Simulation summary

When the reaction H2S → SH* + H* (dissociative adsorption) on O-precovered Ru(0001) (0.25 ML, hcp hollows, 2×2 overlayer) (surface supercell of 1.01 nm²) is calculated with rev-vdW-DF2//r²SCAN+rVV10 (remark: r2SCAN+rVV10 missed its lab check on barriers), the activation barrier (from the adsorbed state) is 0.43 eV, the transition-state energy (relative to the separated reactants) is -0.84 eV and the reverse barrier is 0.14 eV.
When Cu in place of one Mo atom 2.4 Å below the Si-terminated Mo3Si(110) surface is calculated with rev-vdW-DF2 (remark: this method missed its lab check on pure metals), the substitution energy (Cu taken from solid Cu, Mo returned to solid Mo) is 1.34 eV and the segregation energy (from the like site 4.1 Å deep, negative if this site is favored) is -0.39 eV.
When the reaction InCH3(g) → InCH3* (adsorption of a growth species) on AlN(0001) 2×2 (N adatoms, H-covered) (surface supercell of 1.00 nm²) is calculated with RPBE//r²SCAN+rVV10 (remark: not checked against measurements; a bond of the slab itself opens), the adsorption energy (negative if bound) is -0.70 eV.
We ran optB88-vdW//rev-vdW-DF2 on Mo(N(CH3)2)4 adsorbed on Mo(110) precovered with 24.0 B per nm² (1.75 nm² cell) (remark: the same calculation in rev-vdW-DF2 missed its lab check on clean surfaces; the search may have missed a lower arrangement of the layer) and found that its adsorption energy (negative if bound) is -4.28 eV.
When interstitial vanadium (V, which isn't a vacancy) in diamond cubic Si (space group Fd-3m) is calculated with r2SCAN, the distance from the V atom to its nearest neighbour, Si (charge +2) is 2.46 Å and the distance from the V atom to its nearest neighbour, Si (charge -1) is 2.36 Å.
When Li diffusion via vacancies in Ti5Si3 (pentatitanium trisilicide) (space group P6_3/mcm, #193) (substitutional on the Ti site, paired with V_Ti) is calculated with r2SCAN (remark: this method missed its lab check), the activation energy of diffusion at a fixed vacancy concentration is 2.48 eV.
We ran r²SCAN on HSE06 geometries on As on Si's site next to As on Si's site in α-quartz SiO2 (space group P3221) (charge +1, spin 1/2, about C1 symmetry, nucleus: O with 1 Si at 1.64 Å and 1 As at 1.71 Å, 1.71 Å from the atom with the most spin) (remark: this charge is never the stable one) and found that its quadrupole coupling eQVzz/h of ¹⁷O is -8.04 MHz and its net spin on the atom (in its Voronoi cell) is 0.034 electrons.
We ran LAK on r²SCAN geometries on an O atom (bonded to 4 In; 3.68 Å from the defect) at interstitial H (charge +1; as a hydroxyl; nearest metals In at 2.9 Å, In at 2.9 Å, In at 2.9 Å, In at 3.1 Å and In at 3.1 Å) in amorphous In2O3 (remark: such values missed their lab check; a learned potential made the glass) and found that its quadrupole coupling C_Q of ¹⁷O is -2.65 MHz.